Simulation summary

Task: estimate the rev-vdW-DF2//r²SCAN+rVV10 result for the reaction 1/2 N2(g) → N(surface) on N/W(110) with 14.2 N atoms nm⁻² adsorbed on the originally clean surface (0.85 nm² cell) (remark: r2SCAN+rVV10 missed its lab check; a rebuilt layer, which a real surface needn't reach).
Answer: mean reaction energy (from zero up to this coverage) -1.42 eV and mean reaction energy (from 10.6 per nm² up to this coverage) -0.78 eV

Q: What does HSE06//r²SCAN+rVV10 give for the reaction H(surface) + 1/2 F2(g) → F(surface) + 1/2 H2(g) on (2×1)-reconstructed Ge(100) with one H on every dimer atom after H→F exchange of 6.3 per nm² (1.28 nm² cell) (remark: r2SCAN+rVV10 missed its lab check on metals)?
A: The mean reaction energy (from zero up to this coverage) is -2.99 eV.

Q: What does RPBE//r²SCAN+rVV10 give for the reaction H2O(g) → O(surface) + H2(g) on O/Pd(111) with 5.1 O atoms nm⁻² adsorbed on the originally clean surface (0.79 nm² cell) (remark: r2SCAN+rVV10 missed its lab check; a rebuilt layer, which a real surface needn't reach; its electronic state is in doubt; r2SCAN+rVV10's magnetism here may be an artefact)?
A: The mean reaction energy (from zero up to this coverage) is 1.61 eV.

Task: estimate the RPA@PBEsol//r²SCAN+rVV10 result for the reaction HF(g) → HF(surface, split or whole) on GaN(0001), with NH2 on three in four of the top Ga atoms and NH3 on the rest, after adsorbing 5.7 HF per nm² (1.05 nm² cell) (remark: not checked against measurements; the polar slab has an unscreened field).
Answer: mean reaction energy (from zero up to this coverage) -1.27 eV

Task: estimate the r²SCAN+rVV10 result for the reaction H(g) → H(surface) on reconstructed clean β-Si3N4(0001) surface after adsorption of 9.3 H/nm² (1.50 nm² cell) (remark: not checked against measurements; a rebuilt layer, which a real surface needn't reach; its edge-sharing tetrahedra may be unusually reactive).
Answer: mean reaction energy (from zero up to this coverage) -3.62 eV

Task: estimate the rev-vdW-DF2//r²SCAN+rVV10 result for the reaction 1/2 N2(g) → N(surface) on 3.6 N atoms nm⁻² on initially bare CoSi2(111) ending in a Si-Co-Si trilayer (1.10 nm² cell) (remark: not checked against measurements; a rebuilt layer, which a real surface needn't reach; this coverage is unstable against its neighbours, or a lower structure was missed).
Answer: mean reaction energy (from zero up to this coverage) -0.30 eV and mean reaction energy (from 0.9 per nm² up to this coverage) -0.38 eV

Q: What does HSE06//r²SCAN+rVV10 give for the reaction HF(g) → HF(surface, split or whole) on initially clean m-WO3(001) with an adsorbed HF density of 0.9 × 10¹⁴ cm⁻² (1.08 nm² cell) (remark: not checked against measurements)?
A: The mean reaction energy (from zero up to this coverage) is -0.47 eV.

Q: What does r²SCAN+rVV10 give for the reaction HCl(g) → Cl(surface) + 1/2 H2(g) on initially bare Si0.5Ge0.5(100), with buckled dimers (p(2×2)), after adsorbing 1.6 Cl per nm² (1.23 nm² cell) (remark: this method missed its lab check on metals; one random arrangement of the alloy)?
A: The mean reaction energy (from zero up to this coverage) is -1.61 eV.